{"formula": "amorphous 1:4:1 indium-gallium-zinc oxide", "case": "O atom (neighbours Ga at 1.81 Å (which has 3 O), Ga at 1.93 Å (5 O), Zn at 2.07 Å (5 O), Ga at 2.28 Å (5 O); 3.01 Å from the defect) at an O vacancy (charge +1; the missing O was bonded to 2 Ga and 1 Zn; nearest metals Ga at 1.8 Å, Ga at 1.9 Å, Zn at 2.2 Å, Zn at 3.6 Å and Zn at 3.7 Å)", "xc": "HSE06 on r2SCAN geometries", "remark": "not checked against measurements; a learned potential made the glass; this form is never the stable one in HSE06", "one-third of the trace of the ¹⁷O hyperfine tensor [MHz]": -21.3, "¹⁷O hyperfine principal value (smallest in magnitude) [MHz]": -11.5, "¹⁷O HFC tensor principal value of intermediate magnitude [MHz]": -11.6, "largest-magnitude ¹⁷O A-tensor principal component [MHz]": -40.6}
{"formula": "OH-terminated amorphous HfO2 (6.7 OH nm⁻²)", "case": "reaction [C5H7O2]* + HfCp(NMe2)3 → NMe2* + [C5H7O2]Hf(C5H5)(NMe2)2* (HfCp(NMe2)3 = (cyclopentadienyl)tris(dimethylamido)hafnium) at a full inhibitor layer of acetylacetone (enol) (bound by Hacac + OH* → C5H7O2* + H2O; 3.3 per nm²), in-plane cell area 1.19 nm²", "xc": "rev-vdW-DF2//r2SCAN+rVV10", "remark": "not checked against measurements; a higher saddle may lie on the way; from a constrained structure, not a true saddle; one patch of a glass that a learned potential made", "ETS relative to the separated reactants [eV]": 1.66, "reaction barrier from the adsorbed state [eV]": 2.27}
{"formula": "OH-terminated amorphous Al2O3 (7.2 OH nm⁻²)", "case": "reaction [C6H6N]* + Mo(NtBu)2(NMe2)2 → NMe2* + [C6H6N]Mo(NtBu)2(NMe2) (Mo(NtBu)2(NMe2)2 = bis(tert-butylimido)bis(dimethylamido)molybdenum) at a full inhibitor layer of aniline (bound by aniline + OH* → C6H6N* + H2O; 4.5 per nm²), A = 1.11 nm², P = 10 Pa", "xc": "transition-state theory on r2SCAN+rVV10", "remark": "not checked against measurements; a higher saddle may lie on the way; a surface atom is drawn up, over an unknown barrier; an inhibitor lifts off the surface, over an unknown barrier; from a constrained structure, not a true saddle; includes a rearrangement of the surface; one patch of a glass that a learned potential made; the slab has a lower form; the top may be a constrained point on the way into the layer; with estimated vibrations", "log10 of the probability of reaction per gas-surface collision at 250 °C": -36.7}
{"formula": "Ir6Sn5B2 (iridium tin boride)", "sg": "P-62m", "case": "structure optimized with r2SCAN", "xc": "LAK + Boltzmann transport with a constant mean free path", "remark": "the same calculation in r2SCAN missed its lab check", "low-field Hall coefficient R0 for H ∥ a at T = 295 K [×10⁻¹⁰ m³/C]": 3.60, "ordinary Hall coefficient R0 in the low-field limit (T = 295 K, H ∥ c, negative for electrons) [×10⁻¹⁰ m³/C]": -1.10, "directional mean of the ordinary Hall coefficient for ωcτ ≪ 1 at 295 K (RH < 0 for electrons) [×10⁻¹⁰ m³/C]": 2.03}
{"formula": "Gd-substituted Ga0.75Sc0.25N in the layered hexagonal phase, kept flat, with Gd at 12.5% cation-site occupancy", "case": "unstressed, disorder represented by a single Ga30Sc12Gd6N48 quasirandom cell", "xc": "r2SCAN+rVV10", "average QTAIM atomic charge of Ga [e]": 1.64, "average QTAIM atomic charge of Gd [e]": 1.88, "average QTAIM atomic charge of Sc [e]": 1.90, "average QTAIM atomic charge of N [e]": -1.74}
{"formula": "Si(110) with a full top-site H termination (one H per top Si atom) after adsorbing 4.8 H per nm²", "case": "reaction 1/2 H2(g) → H(surface), 1.25 nm² slab cell", "xc": "HSE06//r2SCAN+rVV10", "remark": "r2SCAN+rVV10 missed its lab check on metals; a rebuilt layer, which a real surface needn't reach", "mean energy change of the reaction on going from zero to this coverage [eV]": 0.07, "incremental reaction energy, averaged from 3.2 per nm² up to this coverage [eV]": 0.03}
{"formula": "twin boundary on (102) in the C54 phase of TiSi2", "case": "lattice parameters labelled so that a < b < c", "xc": "RPBE", "remark": "not checked against measurements", "grain boundary energy [J m⁻²]": 0.972}
{"formula": "gas-phase dissociation Zn(vinyl)2⁻ → Zn(vinyl) + C2H3⁻", "xc": "ωB97M-V//ωB97X-D3(BJ)", "remark": "not checked against measurements; the ion is at best metastable", "dissociation energy D_0 [eV]": 2.48}
{"formula": "tetragonal P42/nmc ZrO2 with Ce substituting 6.25% of the cations", "case": "in-plane lattice fixed to the polar phase's (001) plane at 0% biaxial strain, most stable orientation of this phase, one Zr30Ce2O64 special quasirandom structure", "xc": "DFT-PBEsol", "remark": "not checked against measurements", "smallest of the three pseudocubic lattice parameters [Å]": 5.077, "median of the three pseudocubic lattice parameters [Å]": 5.084, "longest edge of the pseudocubic cell [Å]": 5.274}
{"formula": "dipolar dissociation (DD) channel e⁻ + RhF2(OH) → F⁻ + [RhF(OH)]⁺ + e⁻ (gas phase)", "xc": "r2SCAN-D4//ωB97X-D3(BJ)", "remark": "not checked against measurements", "thermodynamic threshold energy at 0 K [eV]": 9.89}
{"formula": "gas-phase reaction NHCHCHNH → NHCHCN + H2", "xc": "r2SCAN-D4//PBE0-D3(BJ)", "remark": "not checked against measurements", "ΔH_rxn at 298 K [kJ mol⁻¹]": 78.8}
{"formula": "H-free amorphous silicon oxycarbide (9% C) with one extra Zn atom", "case": "averaged over the lowest-energy site in each cell", "xc": "DFT-r2SCAN", "remark": "not checked against measurements; the glass is a bond-switching model", "trap level Et − Ev (0/+2) [eV]": 1.68}
{"formula": "gas-phase reaction SiF3(OtBu) → SiF2(OtBu) + F", "xc": "a collision-limit estimate on PBE0-D3(BJ)", "remark": "not checked against measurements", "log10(k∞,max/s⁻¹) at 200 °C": -54.7, "log10(k∞,max/s⁻¹) at 300 °C": -42.1, "log10(k∞,max/s⁻¹) at 400 °C": -33.2}
{"formula": "gas-phase dissociative electron attachment e⁻ + tBuOH → OtBu⁻ + H", "case": "parent molecule: tert-butanol", "xc": "r2SCAN-D4//ωB97X-D3(BJ)", "remark": "not checked against measurements", "thermodynamic threshold energy at 0 K [eV]": 2.54}
{"formula": "melt-quenched amorphous InGaZnO4 (quench rate 3 K/ps)", "case": "O atom (bonded to 2 In, 1 Ga and 1 Zn; 3.86 Å from the defect) at interstitial H (charge -1; as a hydroxyl; nearest metals Zn at 2.2 Å, In at 2.6 Å, Ga at 2.6 Å, In at 2.7 Å and In at 2.8 Å)", "xc": "DFT-r2SCAN", "remark": "such values missed their lab check; a learned potential made the glass; metals trap two of the electrons, and in HSE06 such forms are almost never as stable as charge +1; includes a lasting rearrangement of the glass", "electric quadrupole coupling constant C_Q of the O-17 nucleus [MHz]": -2.70, "asymmetry ηQ of the quadrupole coupling tensor": 0.46}
{"formula": "gas-phase dissociative ionization e⁻ + InMe2(OH2) → InMe(OH2)⁺ + CH3 + 2 e⁻", "xc": "PBE0-D3(BJ)//ωB97X-D3(BJ)", "remark": "not checked against measurements", "thermodynamic threshold energy at 0 K [eV]": 7.85}